HSE06 ΔSCF on r2SCAN geometries run on a-InGaZnO4 at a low density of 5.53 g/cm³, O atom (neighbours Ga at 1.87 Å (which has 4 O), Zn at 2.02 Å (4 O), Zn at 2.05 Å (4 O), Ga at 2.13 Å (4 O); 2.53 Å from the defect) at an O vacancy holding two H (charge 0; as two H on metals; the missing O was bonded to 2 In, 1 Ga and 1 Zn; nearest metals Ga at 1.7 Å, Zn at 2.1 Å, In at 2.5 Å, In at 2.8 Å and Ga at 2.9 Å) (remark: not checked against measurements; a learned potential made the glass) finished: O 1s core-level binding energy shift relative to the O average in the defect-free film = 0.10 eV